Simulation summary

According to PET-MAD-S 1.6 (machine-learned potential), Hf substituting for Y in Y2ScTe2 (P4/mbm) (1 in 12) has a substitution energy of 1.7 eV.
According to r2SCAN+rVV10, the (10-11) surface of V2WMo2 (R-3m) (7.2 Å film) has a surface energy of 3.8 J/m².
At the PET-MAD-S 1.6 (machine-learned potential) level, RaPtBr<sub>6</sub> (R-3m, rhombohedral) shows an elastic constant C44 of 15.50 GPa, a highest zone-centre vibration of the computed cell of 201.6 cm⁻¹, a Poisson's ratio (Hill average) of 0.286, a longitudinal speed of sound in a polycrystal of 2.476 km/s, a transverse speed of sound in a polycrystal of 1.357 km/s and an elastic Debye temperature of 141.1 K.
At the HSE level, O incorporated on the N sublattice (O<sub>N</sub>) (next to 1 Si) in HfGe<sub>4</sub>SiN<sub>8</sub> (R3m, rhombohedral) (1 in 32) (remark: doubtful: it includes the strain energy of another functional's geometry) shows a substitution energy of -1.7 eV.
At the GGA-PBEsol level, a BaTiV<sub>2</sub>O<sub>8</sub>(10-10) slab (P-3m1, trigonal) (14.3 Å film) shows an electron affinity of 5.6 eV.
According to r²SCAN, Cu incorporated on the Pt sublattice (Cu<sub>Pt</sub>) (site 2 of 3) in Pt<sub>5</sub>Al (C2/m, monoclinic) (1 in 30) has a density of states within about 0.4 eV of the Fermi level of 0.718 states/eV per atom.
At the r²SCAN level, a (010)-cut slab of Ru<sub>2</sub>PtGa<sub>3</sub> (about 13 Å thick ({110} on the underlying cubic axes), with Cu for the outermost Ru) shows a work function of 4.9 eV.
According to PBE0, silver tetracyanoborate (AgBC<sub>4</sub>N<sub>4</sub>) (P-43m, cubic) has a calculated widest gap near the Fermi level of 6.913 eV and a calculated gap between filled and empty levels of 6.913 eV.
At the GGA-PBEsol level, MgMn<sub>4</sub>O<sub>8</sub> (C2, monoclinic) shows a largest spin moment on one atom of 3.137 μB.
According to GGA-PBEsol, Sr substituting for Ba in BaPtCu (P-6m2) (1 in 8) has a substitution energy of -0.1 eV.
At the r2SCAN+D4 level, In substituting for Cd (site 1 of 3) in Cd3Zn4SSe6 (Cm) (11.1% In) shows a calculated widest gap near the Fermi level of 1.246 eV and a calculated gap between filled and empty levels of 0.000 eV.
According to r²SCAN, the (10-10) surface of YSeF (P63/mmc) (10.5 Å film) has an electron affinity of 4.1 eV.
At the r2SCAN+rVV10 level, a Fe<sub>3</sub>Al<sub>2</sub>Si(10-10) slab (P6<sub>3</sub>/mmc, hexagonal) (8.3 Å film) shows a density of states within about 0.2 eV of the Fermi level of 0.468 states/eV per atom, a spin polarisation near the Fermi level of -41.38 % and a largest spin moment on one atom of 2.636 μB.
According to optB88-vdW, TiPt<sub>3</sub>Te<sub>8</sub> (P-3m1, trigonal) has a density of states within about 0.4 eV of the Fermi level of 0.536 states/eV per atom.
At the GGA-PBEsol level, vanadium incorporated on the Te sublattice in tellurium(VI) oxide (TeO<sub>3</sub>) (P6<sub>3</sub>22, hexagonal) (1 in 12) shows a net spin moment of the cell of 1 μB and a largest spin moment on one atom of 0.123 μB.
According to r2SCAN+D4, Rb5H3Cl2 (C2/m) (remark: doubtful) has a hole mass (harmonic mean over directions) of 3.413 m_e.
At the r²SCAN level, Y<sub>2</sub>ScWHf<sub>3</sub>N<sub>8</sub> (C2/m, monoclinic) shows a volume of 13 Å³ per atom.
According to r²SCAN, PdAg<sub>5</sub>Sn<sub>2</sub> (P3m1, trigonal) has a volume of 19 Å³ per atom.
According to LDA, a (001)-cut slab of Pd<sub>2</sub>Te (about 12 Å thick, with Pt for the outermost Pd) has a density of states within about 0.2 eV of the Fermi level of 0.511 states/eV per atom.
At the r2SCAN+D3(BJ) level, neutral Nb on the Mo site (Nb<sub>Mo</sub>) (next to 3 C and 3 N) in NbMo<sub>3</sub>C<sub>2</sub>N<sub>2</sub> (P-6m2, hexagonal) (32-atom cell, from the pure elements) shows a formation energy of -0.9 eV.
According to PET-OMAD-S (machine-learned potential), the (11-20) surface of Ta2Nb2CN3 (P-3m1) (4.6 Å film) has a surface energy of 2.6 J/m².
According to r2SCAN+D3(BJ), a sheet of Hf3VS2Se6 (Cm) (2 layers) has a cleavage energy of 0.4 J/m².
According to LDA, the point defect V_As^{0} (site 2 of 6) in InGaAl4As6 (Cm) (periodic cell with 36 atoms) (remark: doubtful) has a net spin moment of the cell of 0.173 μB and a largest spin moment on one atom of 0.016 μB.
According to GGA-PBEsol, a Fe<sub>2</sub>Ge(101) slab (I4/mmm, tetragonal) (11.3 Å film) has a work function of 4.0 eV.